Crystal, Space group, Theory, Onset of direct absorption at 1 per μm [eV], Calculated onset above band gap [eV], Onset of direct absorption at 10 per μm [eV], Direct absorption at 589 nm [per μm], Efficiency of an ideal solar cell 0.5 μm thick by direct absorption [%]
LaCrF₆, "R-3m, No. 166", r²SCAN+U shifted to the HSE06 gap, 6.00, 0.23, 8.27, 0.00, 0.0
CsBa2ReO6, R-3, r²SCAN shifted to the HSE06 gap, 3.70, 0.27, 4.11, 0.00, 0.5
RbMnI₂Br, "I4cm, No. 108", r²SCAN+U+rVV10 shifted to the HSE06 gap, 3.75, 0.12, 4.13, 0.00, 0.3
BiSbO₄, "Cmcm, No. 63", r²SCAN shifted to the HSE06 gap, 4.25, 0.91, 4.66, 0.00, 0.0